Simulation summary

- WMo3Se3Te5 (space group P3m1): vdW-DF-C09 (remark: doubtful: it includes the strain energy of another functional's geometry) heat of formation -0.29 eV/atom